Simulation summary

Q: What does r²SCAN give for orthorhombic Ag2Au2Zn (space group Cmc2_1)?
A: The theoretical band-gap energy is 0.00 eV.

Task: estimate the r²SCAN result for monoclinic SrPt2Al3 (space group C2/m).
Answer: theoretical band-gap energy 0.00 eV

Q: What does HSE06 give for K2NdAcTe4 (space group P2/m) (remark: 4f levels left out)?
A: The theoretical band-gap energy is 2.15 eV.

Q: What does r²SCAN+U+rVV10 give for K2Cu2MnCl6 (space group C2/m)?
A: The theoretical band-gap energy is 2.29 eV.

Task: estimate the HSE06 result for monoclinic Ba3As4O (space group P2_1/c).
Answer: theoretical band-gap energy 0.97 eV

Task: estimate the HSE06 result for trigonal SrSn(PO4)2 (space group P-3).
Answer: theoretical band-gap energy 5.87 eV
Experimentally, SrSn(PO4)2 (phase not stated) has an optical gap of 3.76 eV (UV absorption edge, UV-Vis absorption).

Q: What does HSE06 give for hexagonal GdYO2 (space group P6_3/mmc)?
A: The theoretical band-gap energy is 0.00 eV.

Q: What does HSE06 give for tetragonal IrIn2Ga (space group I4_1/amd)?
A: The theoretical band-gap energy is 0.65 eV.

Q: What does HSE06 give for tetragonal Cs4Np3O10 (space group I4/mmm)?
A: The theoretical band-gap energy is 0.14 eV.

Task: estimate the HSE06 result for rhombohedral K3LiCe3S8 (space group R-3m).
Answer: theoretical band-gap energy 1.91 eV

Q: What does r²SCAN give for tetragonal Ba5Au4In (space group P4/mmm)?
A: The theoretical band-gap energy is 0.00 eV.

Q: What does HSE06 give for hexagonal Ti3InBi5 (space group P6/mmm)?
A: The theoretical band-gap energy is 0.00 eV.

Q: What does GW (G0W0 from r²SCAN) give for orthorhombic ZnTa2O6 (space group Pbcn)?
A: The theoretical band-gap energy is 5.03 eV.
As measured, it has a band gap of 4.36 eV.

Q: What does HSE06 give for hexagonal K6BaO4 (space group P6_3mc)?
A: The theoretical band-gap energy is 3.14 eV.

Q: What does HSE06 give for triclinic Ca4Al3CrSiBO14 (space group P1)?
A: The theoretical band-gap energy is 3.87 eV.

Q: What does HSE06 give for rhombohedral MgGa2S4 (space group R-3m)?
A: The theoretical band-gap energy is 2.29 eV.

Q: What does HSE06 give for TlPrTe2 (space group R-3m) (remark: 4f levels left out)?
A: The theoretical band-gap energy is 0.95 eV.

Task: estimate the HSE06 result for AgVO3·H2O (space group Pnma).
Answer: theoretical band-gap energy 3.33 eV

Task: estimate the r²SCAN result for Nb2MnSi2 (space group P4/mbm).
Answer: theoretical band-gap energy 0.00 eV

Q: What does r²SCAN give for BaAuGe (space group P63/mmc)?
A: The theoretical band-gap energy is 0.00 eV.

Q: What does HSE06 give for triclinic C12H9Cl4NO2 (space group P-1)?
A: The theoretical band-gap energy is 3.52 eV.

Q: What does HSE06 give for Ba2AuAs (space group R3m)?
A: The theoretical band-gap energy is 1.09 eV.

Task: estimate the HSE06 result for monoclinic Ca3CeTh2P6 (space group C2/m).
Answer: theoretical band-gap energy 0.95 eV

Task: estimate the HSE06 result for triclinic C26H26O8 (space group P-1).
Answer: theoretical band-gap energy 3.90 eV

Task: estimate the HSE06 result for orthorhombic Tb2Te3 (space group Fddd) (remark: 4f levels left out).
Answer: theoretical band-gap energy 1.06 eV

Task: estimate the r²SCAN+rVV10 result for triclinic C19H16ClNO2 (space group P-1).
Answer: theoretical band-gap energy 3.05 eV

Task: estimate the HSE06 result for Y2MnGe4O12 (space group Cmme).
Answer: theoretical band-gap energy 3.37 eV

Q: What does HSE06 give for orthorhombic KLu2CuS4 (space group Cmcm)?
A: The theoretical band-gap energy is 2.02 eV.

Q: What does HSE06 give for rhombohedral Sc2H4S (space group R-3m)?
A: The theoretical band-gap energy is 0.25 eV.

Q: What does HSE06 give for tetragonal Ce(IO3)4 (space group P4_2/n)?
A: The theoretical band-gap energy is 3.13 eV.

Task: estimate the HSE06 result for rhombohedral PuZn3As3 (space group R-3).
Answer: theoretical band-gap energy 0.92 eV

Task: estimate the HSE06 result for monoclinic CrH2F2 (space group C2/m).
Answer: theoretical band-gap energy 4.73 eV